At the r2SCAN meta-GGA level, Cs₂Na₂TiTe₄ (space group P4₂/mcm, #132) shows a ΔEf of -1.15 eV/atom. According to r2SCAN+U, Mn₂FeNbO₆ (space group R3, #146) has a ΔEf of -2.30 eV/atom. At the HSE06 hybrid DFT level, Zn₂Hf₃Ta₂O₁₃ (space group P1, #1) shows a ΔEf of -2.91 eV/atom. At the r2SCAN meta-GGA level, Zr₂Ir₃Sn (space group R-3m, #166) shows a ΔEf of -0.65 eV/atom. According to r2SCAN meta-GGA, BaNbS₃ (space group P6₃/mmc, #194) has a ΔEf of -1.74 eV/atom. At the r2SCAN0 level, KMgBe3F9 (space group R3) shows a ΔEf of -3.64 eV/atom. At the GGA-PBEsol level, LaRhIn2 (space group Cmcm) shows a ΔEf of -0.67 eV/atom. At the r2SCAN meta-GGA level, Mg₂AlSi₂N₅ (space group Cc, #9) (no spin) shows a ΔEf of -1.40 eV/atom. According to r2SCAN+U, K₂MnPdF₆ (space group P4/mmm, #123) has a ΔEf of -2.58 eV/atom. According to HSE06 hybrid DFT, cubic perovskite CsVF₃ has a ΔEf of -3.08 eV/atom. According to r2SCAN+rVV10, (SOCl₂)(PO₂Cl₃) (space group P1, #1) has a ΔEf of -0.92 eV/atom. According to r2SCAN+U, Mn2UO6 (space group P-31m) has a ΔEf of -2.47 eV/atom. At the r2SCAN meta-GGA level, AgSO₄ (space group C2/c, #15) shows a ΔEf of -1.01 eV/atom. According to r2SCAN+rVV10, CaPt(BO₃)₂ (space group R-3, #148) has a ΔEf of -2.27 eV/atom. According to GGA-PBE, HoPt₂Ge₂ (space group P2₁/c, #14) has a ΔEf of -0.86 eV/atom. At the GGA-PBEsol level, Ba5Bi2O9Br2 (space group R32) shows a ΔEf of -2.08 eV/atom. According to r2SCAN meta-GGA, Na₅VO₄(SO₄) (space group P-42m, #111) has a ΔEf of -2.13 eV/atom. According to r2SCAN meta-GGA, RbMnI₃ (space group I4/mcm, #140) has a ΔEf of -1.16 eV/atom. According to r2SCAN meta-GGA, LiCaLa3Ge3 (space group P-31m) has a ΔEf of -0.79 eV/atom. According to r2SCAN meta-GGA, LiMn₂TeO₆ (space group Pnn2, #34) has a ΔEf of -1.75 eV/atom. According to GGA-PBE, ordered Hf₀.₅Ti₀.₅Mo₂ (space group F-43m, #216) has a ΔEf of -0.08 eV/atom. At the r2SCAN+U+rVV10 level, Sr₃CrO₅ (space group Pmmm, #47) shows a ΔEf of -2.86 eV/atom. At the r2SCAN meta-GGA level, Na2PdP (space group R3m) shows a ΔEf of -0.46 eV/atom. According to r2SCAN meta-GGA, LiSrScAs₂ (space group I-4m2, #119) has a ΔEf of -1.24 eV/atom.